We ran PET-MAD-S 1.6 (machine-learned potential) on Li₃AuCl₄ (space group I4/mmm) and found that its average volume per atom is 18.9 Å³ per atom. When ordered Ge₂.₅Si₀.₅N₄ (space group R3̄m) is calculated with mBJ, the orientationally averaged effective hole mass (harmonic average) is 0.866 mₑ. When BeAl (space group P6̄m2) is calculated with LAK, the average volume per atom is 12.6 Å³ per atom. We ran DFT (PBE) on a sheet of WTe₂ (under an in-plane biaxial strain of +1%) and found that its minimum optical phonon frequency ω_min at the Γ point (imaginary modes negative) is 119.7 cm-1.